r2SCAN on r2SCAN+rVV10 geometries gives a surface Ti atom (bonded to 7 Si, and to S of the adsorbate; 0.1 Å below the adsorbate-free surface's top heavy atom) beside adsorbed atomic S on bare C54-TiSi2(001) (coverage 0.64 per nm²) (remark: the thin slab distorts; the surface is metastable, as it has a lower form) a Q_Bader of Ti (ground state) of 1.23 e and a final-state partial charge on Ti from Bader analysis, including the charge of the core hole of 0.84 e.
r2SCAN on r2SCAN+rVV10 geometries predicts that a Ti atom (bonded to 4 Cl, and to 4 W of the surface) of intact adsorbed TiCl4 on uncovered (110) face of tungsten (coverage 0.88 × 10¹⁴ cm⁻²) (remark: at best metastable, as a reacted form is lower) has a Q_Bader of Ti (ground state) of 1.50 e, a final-state partial charge on Ti from Bader analysis, including the charge of the core hole of 1.12 e and a Bader electron gain ΔN of the adsorbate in response to core ionization (overestimates the transferred charge) of 1.27.
r2SCAN on r2SCAN+rVV10 geometries predicts that a surface Ti atom (bonded to 5 N, and to Cl of the adsorbate; 0.1 Å above the adsorbate-free surface's top heavy atom) beside the adsorbed product of the step TaCl5 → TaCl4* + Cl* on bare (100) face of TiN (coverage 0.86 × 10¹⁴ cm⁻²) (remark: the product may have lower forms) has a Q_Bader of Ti (ground state) of 1.94 e and a final-state partial charge on Ti from Bader analysis, including the charge of the core hole of 1.56 e.
r2SCAN gives an added Ti atom in NiSi [Pnma] (having taken the site of one Ni, which it pushed off) a QTAIM atomic charge q(Ti) of 1.30 e, a μ(Ti) of 0 Bohr magnetons, a defect relaxation volume of 20.9 Å3, a minimum Ti-Si distance of 2.46 Å and a minimum Ti-Ni distance of 2.46 Å.
r2SCAN gives the complex formed by titanium substituting for hafnium and a nitrogen interstitial in monoclinic hafnium oxide (charge -1, on the O site with 3 Hf at 2.04 to 2.14 Å, atom: Ti with 7 O at 1.94 to 2.50 Å and 1 N at 1.98 Å, part of the defect) a QTAIM atomic charge of Ti in the ground state of 2.23 e.
r2SCAN gives Ti migration by the vacancy mechanism in Ru2Al3 [I4/mmm] (on Al's site, paired with a vacancy of Al) a QTAIM charge of Ti in the ground-state configuration of 1.49 e, a Ti magnetic moment in the lowest-energy configuration of 0 Bohr magnetons, a relaxation volume Ω_rel of the lowest-energy state of -4.1 Å3, a shortest Ti-Ru distance in the lowest-energy state of 2.65 Å and a shortest Ti-Al distance in the lowest-energy state of 2.77 Å.
r2SCAN on r2SCAN+rVV10 geometries gives a Ti atom (bonded to 4 Br, and to O of the surface) of intact adsorbed TiBr4 on silylated SiO2 (α-cristobalite, (101) face) with 2.4 –OSi(CH₃)₃ and 2.4 residual OH per nm² (coverage 0.61 × 10¹⁴ cm⁻²) (remark: one of several forms of this termination) a Q_Bader of Ti (ground state) of 1.89 e.
r2SCAN predicts that an extra Ti atom in amorphous ZrB2 (relaxed from the largest voids, mean over sites) (remark: a learned potential made the glass) has a Ti Bader charge at the local minimum of 1.13 e, a Bader atomic volume of Ti in the relaxed resting position of 10.6 Å3, a magnetic moment of Ti at rest of 0 Bohr magnetons and a d_NN of Ti at its relaxed site of 2.17 Å.
r2SCAN on r2SCAN+rVV10 geometries gives a surface Ti atom (bonded to 5 O, and to N of the adsorbate; 0.8 Å below the adsorbate-free surface's top heavy atom) beside intact adsorbed NF3 on clean anatase-TiO2(101) slab (coverage 0.86 × 10¹⁴ cm⁻²) (remark: at best metastable, as a reacted form is lower) a Q_Bader of Ti (ground state) of 2.27 e and a final-state partial charge on Ti from Bader analysis, including the charge of the core hole of 2.07 e.
r2SCAN on r2SCAN+rVV10 geometries gives a Ti atom (in C6H18N3Ti; bonded to 3 N, and to 2 N of the surface) of the adsorbed product of the step Ti(NMe2)4 → Ti(NMe2)3* + NMe2* on bare (10-10) face of AlN (coverage 1.08 × 10¹⁴ cm⁻²) (remark: the product may have lower forms; less sure, as electrons probably drifted into a level that the hole pulls down) a final-state partial charge on Ti from Bader analysis, including the charge of the core hole of 1.71 e and a Bader electron gain ΔN of the adsorbate in response to core ionization (overestimates the transferred charge) of 0.58.
r2SCAN predicts that an extra Ti atom in amorphous HfAl2O5 (charge 0, mean over cells' lowest sites) (remark: a learned potential made the glass; an electronic state is unsure) has an electrons lost by Ti according to Bader charge analysis of 1.42 e and a total magnetic moment of 1 Bohr magnetons.
r2SCAN predicts that titanium diffusion via vacancies in tungsten carbide (WC) [P-6m2, #187] (on the W sublattice, in a pair with one W vacancy) has a QTAIM charge of Ti in the ground-state configuration of 1.69 e, a Ti magnetic moment in the lowest-energy configuration of 0 Bohr magnetons, a relaxation volume Ω_rel of the lowest-energy state of -2.0 Å3, a shortest Ti-C distance in the lowest-energy state of 2.18 Å and a shortest Ti-W distance in the lowest-energy state of 2.81 Å.
r2SCAN predicts that the complex formed by titanium substituting for silicon and a hydrogen interstitial in 4H-silicon carbide [P63mc, #186] (4H polytype, charge +1, on the Si site with 4 C at 1.88 to 1.89 Å, atom: Ti with 1 H at 1.88 Å, 4 C at 1.96 to 2.15 Å and 3 Si at 2.56 to 2.57 Å, part of the defect) has a QTAIM atomic charge of Ti in the ground state of 1.68 e.